DFT results

We ran HSE06 ΔSCF on r2SCAN+rVV10 geometries on an F atom (bonded to W, and to Zn of the surface) of intact adsorbed WF6 on bare, unpassivated amorphous InGaZnO₄ (areal coverage of 0.86 per square nanometer) (remark: its lab check passed, but had no case like this; one small patch, and a learned potential made the glass; partly dissociated, with a bond stretched by over 18%; a bond of the surface opens) and found that its BE(F 1s) relative to E_vac of the surface prior to adsorption (single-line experimental calibration) is 691.33 eV.

When the reaction Si-CH3 + HF → Si-F + CH4 of one molecule with one Si-CH3 bond in hydrogenated amorphous SiC with 42 atomic percent hydrogen (simulated as Si₄₀C₄₄H₆₀) (at one 1.89 Å bond picked for a low product, with the attacked Si bonded to 4 C, and the leaving C to 3 H and 1 Si at angles of 104°, 109° and 122° to the bond) is calculated with r2SCAN on r2SCAN+rVV10 geometries (remark: the same calculation in r2SCAN+rVV10 missed its lab check on reaction energies; the glass is a bond-switching model), the ΔE_rxn (vs. free molecule + empty glass, by-product removed to the gas phase, negative = favourable) is -2.02 eV.

When shear displacement of 1/2[110] across the (001) slip plane in Ni3 Si1 in Pm-3m (interlayer distance across the slip plane: 1.73 Å) is calculated with LDA on r2SCAN geometries (remark: not checked against measurements), the γ_us (normal relaxation only) is 1676 mJ/m² and the generalized stacking fault energy (GSFE) at the end of the slip path, relaxed only normal to the fault plane is 656 mJ/m².

We ran DFT (PBEsol) on the band of the twist of CH2 bonded to C and three Ru (mixed with the wag of CH2 bonded to C and three Ru; one mode per cell) at the reacting site before the step Et* + H* → C2H6 (earlier: C2H6 dissociates at a bond to H) on pristine Ru(0001) slab (in-plane cell area of 1.0 nm²) (remark: such values missed their lab check in r2SCAN+rVV10) and found that its wave number (harmonic) is 1420 1/cm.

We ran r2SCAN+rVV10 on a freestanding HfO₂ thin film with (111) surfaces and 8 cation layers derived from the cubic P-43m structure (both faces clean, not allowed to lower its symmetry) (remark: not checked against measurements; keeps its phase only while its symmetry is held; the k-mesh can miss a band edge) and found that its electron affinity (EA) from the bulk conduction band minimum, higher-vacuum-level face is 2.80 eV and its χ (bulk CBM, lower-E_vac side) is 2.76 eV.

We ran r2SCAN molecular dynamics on the Al PKA in Al2 O3 (corundum lattice, primary knock-on atom with 6 bonds to O, 190-atom simulation cell at 0 K, initial velocity along [0.57 0.43 -1 -0.31], 3° off the direction of a bond partner, impact parameter 0.1 Å for the O atom 1.9 Å ahead) and found that its maximum kinetic energy of any atom other than the PKA at a recoil energy of 11.9 eV is 6.0 eV, its maximum kinetic energy of any atom other than the PKA at a recoil energy of 17.2 eV is 9.5 eV, its maximum kinetic energy of any atom other than the PKA at a recoil energy of 20.6 eV is 11.9 eV, its maximum kinetic energy of any atom other than the PKA at a recoil energy of 24.8 eV is 14.9 eV, its maximum kinetic energy of any atom other than the PKA at a recoil energy of 29.7 eV is 18.6 eV and its maximum kinetic energy of any atom other than the PKA at a recoil energy of 35.7 eV is 23.2 eV.

We ran DFT (r2SCAN) on an O-site vacancy complexed with a Si-for-Hf substitution in ordered Hf₀.₅Zr₀.₅O₂ in Pc (polar orthorhombic, layer-by-layer Hf/Zr ordering on (001), defect charge -2, O site (nearest neighbors: 2 Hf at 2.04–2.13 Å, 1 Zr at 2.17 Å)) and found that its Bader partial charge q on one oxygen atom lying 1.9 Å from the defect center is -1.51 e, its Bader partial charge q on one oxygen atom lying 2.1 Å from the defect center is -1.50 e, its O Bader charge averaged over 2 atoms located 2.8 Å from the center of the defect is -1.27 e, its Bader partial charge q on one hafnium atom lying 2.8 Å from the defect center is 2.47 e, its Bader partial charge q on one oxygen atom lying 2.9 Å from the defect center is -1.32 e and its Bader partial charge q on one zirconium atom lying 3.0 Å from the defect center is 2.57 e.

When wurtzite GaN with 41.7% Sc on the cation sublattice, the Sc atoms filling neighboring basal planes in turn (zero stress, Ga₂₈Sc₂₀N₄₈ supercell, homogeneous polarization switching via the layered hexagonal phase) is calculated with r2SCAN+rVV10, the c-axis spontaneous polarization, half the polarization change on switching is 117.7 μC/cm², the mean displacement of the anion sublattice relative to the cation sublattice is 1.246 Å and the path-averaged dynamical charge of the anion is -2.96 e.